CuHf2N3 (R-3m) was studied in DFT-HSE06, where its energy of formation equals -1.33 eV per atom.
Within r2SCAN+rVV10, wurtzite ZnTe (P63mc) is found to have an energy of formation of -0.53 eV per atom. In the lab, ZnTe (F-43m) shows a formation enthalpy of -117.6 kJ/mol.
open-framework Si (Si24) (Cmcm) was studied in DFT-r2SCAN, where its energy of formation equals 0.11 eV per atom.
Within r2SCAN+rVV10, D022 NbAl3 (I4/mmm) is found to have an energy of formation of -0.48 eV per atom.
Al19Cu6Se32 (P-42m) was studied in DFT-r2SCAN, where its energy of formation equals -0.89 eV per atom.
Within r2SCAN+rVV10, Bi5O5Sc9 (C2/m) is found to have an energy of formation of -2.14 eV per atom.
Within DFT-HSE06, Li2Ag2Zn2GeSiO8 (P1) is found to have an energy of formation of -1.72 eV per atom.
Within r2SCAN+D4, Sb3Te4 (R-3m) is found to have an energy of formation of -0.05 eV per atom.
CdCuGeLiS4 (Pc) was studied in DFT-r2SCAN, where its energy of formation equals -0.76 eV per atom.
Within DFT-HSE06, Cu2PaRbS4 (C2/m) is found to have an energy of formation of -1.31 eV per atom.
Within DFT-HSE06, Li4MgO3 (Imm2) is found to have an energy of formation of -2.06 eV per atom.
Within DFT-r2SCAN, AlCCo2 (P4/mmm) is found to have an energy of formation of 0.13 eV per atom.
Within r2SCAN+rVV10, BrFGa2La5Ni2PtSi3 (P-3m1) is found to have an energy of formation of -1.31 eV per atom.
Within r2SCAN+U, FFeO (Pbam) is found to have an energy of formation of -2.12 eV per atom.
Na3Mg2NbO6 (P6322) was studied in DFT-r2SCAN, where its energy of formation equals -2.60 eV per atom.
O3Tl2Zr (Pnma) was studied in DFT-r2SCAN, where its energy of formation equals -2.16 eV per atom.
Within DFT-r2SCAN, B2CaO6Ti (R-3) is found to have an energy of formation of -3.04 eV per atom.
Within DFT-r2SCAN, chalcopyrite As2BeGe is found to have an energy of formation of -0.24 eV per atom.
Within DFT-r2SCAN, La7O24Sc8Th (Pm) is found to have an energy of formation of -3.80 eV per atom.
CaNiO5V (P-1) was studied in r2SCAN+U, where its energy of formation equals -2.26 eV per atom.
Bi2MnZr6 (P-62m) was studied in DFT-r2SCAN, where its energy of formation equals -0.34 eV per atom.
IrPt2 (P-3m1) was studied in DFT-r2SCAN, where its energy of formation equals 0.06 eV per atom.
Co2GaGeSc4 (P4/mmm) was studied in DFT-r2SCAN, where its energy of formation equals -0.56 eV per atom.
ordered Na2Sn0.25Ge1.75O3 (R3) was studied in DFT-r2SCAN, where its energy of formation equals -1.55 eV per atom.